First-principles data

Q: What does optPBE-vdW give for a neutral Zr vacancy (site 1 of 3) in Zr2S3 (P-31c) (40-atom cell, S-rich) (remark: doubtful: it includes the strain energy of another functional's geometry)?
A: The defect formation enthalpy ΔH_f is -1.6 eV.

Task: estimate the PBEsol result for neutral antisite silicon on the molybdenum sublattice (SiMo) in Ti4MoSi3 (Cmmm) (32-atom cell, from the pure elements).
Answer: defect formation enthalpy ΔH_f 0.4 eV

Q: What does PBEsol give for neutral antisite yttrium on the radium sublattice in Ra2YMoO6 (Fm-3m, no. 225) (30-atom simulation cell, with respect to the elemental phases) (remark: doubtful: the cell's symmetry or starting geometry may have kept it from a lower structure)?
A: The defect formation enthalpy ΔH_f is 1.6 eV.

Task: estimate the PET-OMat-S (machine-learned potential) result for neutral antisite iridium on the palladium sublattice (IrPd) in IrRhPd (P-3m1) (54-atom cell, from the pure elements).
Answer: defect formation enthalpy ΔH_f 0.3 eV

Q: What does MACE-MPA-0+D3(BJ) (machine-learned potential) give for a neutral sulfur self-interstitial (S_i) in Cd5Zn2STe6 (P1) (28-atom cell, from the pure elements)?
A: The defect formation enthalpy ΔH_f is 0.8 eV.

Q: What does HSE06 give for neutral antisite rhodium on the tin sublattice (RhSn) (4-fold site) in SrRh2Sn2 (P4/nmm) (30-atom cell, from the pure elements) (remark: doubtful: it includes the strain energy of another functional's geometry)?
A: The defect formation enthalpy ΔH_f is 1.5 eV.

Task: estimate the PET-OMAD-S (machine-learned potential) result for a neutral missing indium atom (VIn) in La6In2Al (P31m) (27-atom cell, from the pure elements) (remark: doubtful: it relaxed to a cell whose proportions differ from the given one's by over 8%).
Answer: defect formation enthalpy ΔH_f 0.9 eV

Task: estimate the r²SCAN result for a neutral Rb vacancy in CsRbMg2Bi2 (P4mm) (24-atom cell, from the pure elements).
Answer: defect formation enthalpy ΔH_f 1.8 eV

Task: estimate the LDA result for a neutral missing indium atom (VIn) (next to 1 N and 3 P) in In4Al2N3P3 (Cm) (36-atom cell, from the pure elements) (remark: doubtful: it includes the strain energy of another functional's geometry).
Answer: defect formation enthalpy ΔH_f 2.6 eV

Q: What does rVV10 give for neutral antisite tin on the sulfur sublattice (SnS) (site 5 of 9) in Sn4PtS9Se (P3m1) (45-atom cell, from the pure elements)?
A: The defect formation enthalpy ΔH_f is 1.1 eV.

Task: estimate the rev-vdW-DF2 result for a neutral Si interstitial in Sn3Ge3Si (Imm2) (28-atom cell, from the pure elements) (remark: doubtful: it includes the strain energy of another functional's geometry).
Answer: defect formation enthalpy ΔH_f 2.1 eV

Q: What does r²SCAN give for neutral antisite sulfur on the selenium sublattice (SSe) in Pb4S2SeTe (C2) (32-atom cell, from the pure elements)?
A: The defect formation enthalpy ΔH_f is 0.1 eV.

Task: estimate the r2SCAN+SOC result for a neutral missing arsenic atom (VAs) in B6N3P2As (P3m1) (48-atom cell, from the pure elements) (remark: doubtful: it includes the strain energy of another functional's geometry).
Answer: defect formation enthalpy ΔH_f 2.2 eV

Q: What does HSE06 give for a neutral missing scandium atom (VSc) in Sc4Ru3In (P4/mmm) (32-atom cell, from the pure elements) (remark: doubtful: it includes the strain energy of another functional's geometry)?
A: The defect formation enthalpy ΔH_f is 3.8 eV.

Task: estimate the PBEsol result for a neutral Ti-on-W antisite (site 2 of 2) in W2TiSi2C5 (R3m) (40-atom cell, from the pure elements).
Answer: defect formation enthalpy ΔH_f -1.5 eV

Q: What does MACE-MPA-0 (machine-learned potential) give for a neutral missing manganese atom (VMn) (8-fold site) in Mn4FeGe3 (P-31m) (32-atom cell, from the pure elements)?
A: The defect formation enthalpy ΔH_f is 0.7 eV.